First-principles data

| Formula | Symmetry | Method | Result | experimental value |
|---|---|---|---|---|
| Na2LiSb | Cmcm | PBE | magnetization M 0.00 μB per atom | - |
| NaAlS2 | P-3m1 | r2SCAN | magnetization M 0.00 μB per atom | - |
| RbIO3 | R3m | r2SCAN | mass density 4.62 g/cm3; atomisation energy per atom 3.11 eV/atom | density = 4.56 g/cm³ |
| CaLa2MnO | P4/mmm | r2SCAN | heat of formation -1.16 eV/atom | - |